Calculated properties

germanium dioxide (I-4, no. 82), phosphorus atom occupying an oxygen lattice site (site 2 of 2), 1 in 24
functional: HSE06
substitution energy: 4.13 eV

Mn2FePtNiPd7 (Cm)
functional: HSE12s
density of states within about 0.4 eV of the Fermi level: 0.329 states/eV per atom
spin polarisation near the Fermi level: -28.95 %
largest spin moment on one atom: 4.511 μB